AlHF adsorbed on Al-terminated NiAl(100); rev-vdW-DF2; d_min(Al_ads-Al_surf): 2.67 Å; d_min(H–Al), adsorbate H to surface Al: 1.70 Å; intra-adsorbate Al–F bond length: 1.67 Å; intra-adsorbate Al–H bond length: 1.80 Å
Al(dmap)I adsorbed on Al/Cu-terminated η2-CuAl(001) (axes b < c < a), dmap: 1-dimethylamino-2-propoxide; rev-vdW-DF2; d_min(Al_ads-Al_surf): 2.49 Å; d_min(O–Al), adsorbate O to surface Al: 1.93 Å; d_min(I–Al), adsorbate I to surface Al: 3.04 Å; longest C-C bond length in the adsorbate: 1.53 Å; intra-adsorbate Al–O bond length: 1.85 Å; intra-adsorbate C–O bond length: 1.45 Å
AlH2Cp adsorbed on Al-terminated D023-ZrAl3(110); rev-vdW-DF2; d_min(Al_ads-Al_surf): 2.63 Å; d_min(Al–Zr), adsorbate Al to surface Zr: 2.78 Å; d_min(H–Al), adsorbate H to surface Al: 1.76 Å; intra-adsorbate Al–C bond length: 2.09 Å; longest C-C bond length in the adsorbate: 1.45 Å; intra-adsorbate Al–H bond length: 1.80 Å
Al(N(CH₃)₂)F(ads) on Ni₂Al₃(101̄1) (Al-terminated); rev-vdW-DF2; d_min(Al_ads-Al_surf): 2.64 Å; d_min(N–Al), adsorbate N to surface Al: 1.99 Å; intra-adsorbate Al–N bond length: 1.98 Å; intra-adsorbate C–N bond length: 1.48 Å; intra-adsorbate Al–F bond length: 1.69 Å